1. TaFe2 in No. 227, vanadium-for-Ta substitution, 1 in 8: DFT (PBEsol) (remark: doubtful) lattice constant a 6.672 Å, mean distance from the doped site to its 16 nearest neighbours 2.771 Å, change in volume per atom -1.576 %
2. Ti2TaPd3Si2Ge in No. 6: DFT (PBE) density of states within about 0.4 eV of the Fermi level 0.595 states/eV per atom
3. MgGeO3 in C2/m, (100) surface, 18.5 Å film: DFT (PBEsol) electron affinity 5.03 eV
4. CoFe in No. 11, (010) surface, 16.0 Å film: DFT (PBE) surface energy 2.32 J/m²
5. BiYO3 in No. 156, (11-20) surface, 7.5 Å film: DFT (PBE) surface energy 0.42 J/m²
6. Au3Ag2, (001)-oriented film, about 7 Å thick ({110} on the underlying cubic axes), with Cd for the outermost Ag: DFT (PBEsol) mean distance to the nearest neighbour 2.854 Å, height between the outermost atoms 5.948 Å, distance from a replaced site to the nearest atom of the rest of the film 2.874 Å
7. Zr2CN in No. 123, (110) surface, 6.9 Å film: r2SCAN+SOC (remark: doubtful: it includes the strain energy of another functional's geometry) surface energy 1.59 J/m²
8. ordered Hf0.5Zr0.5S2 in No. 164, neutral Zr-site vacancy, 36-atom cell: HSE06@PBE calculated widest gap near the Fermi level 1.542 eV, calculated gap between filled and empty levels 1.542 eV
9. InAl2Sb3 in No. 1, neutral In-site vacancy (site 1 of 2), 24-atom cell, from the pure elements: SCAN (remark: doubtful: it includes the strain energy of another functional's geometry) formation energy 2.80 eV
10. carbon, substitutional P in a sheet, 1 in 54: SevenNet-0 (machine-learned potential) substitution energy 1.87 eV
11. tetragonal tungsten(VI) oxide in No. 130, (100) surface, 5.3 Å film: PET-OMAD-S (machine-learned potential) surface energy 0.88 J/m²
12. HfOs in No. 221, (110) surface, 11.4 Å film: DFT (PBEsol) surface energy 2.87 J/m²
13. Na2LiF3 in No. 164, neutral Li-site vacancy, 24-atom cell: DFT-LDA net spin moment of the cell 1 μB, largest spin moment on one atom 0.109 μB
14. Zr2TaC3 in No. 139: DFT (PBE) density of states within about 0.2 eV of the Fermi level 0.238 states/eV per atom
15. PtSeTe in No. 156, (11-20) surface, 3.9 Å film: DFT (PBEsol) electron affinity 4.07 eV
16. Ni3Cu3Sn2 in No. 187: r2SCAN meta-GGA density of states within about 0.4 eV of the Fermi level 0.489 states/eV per atom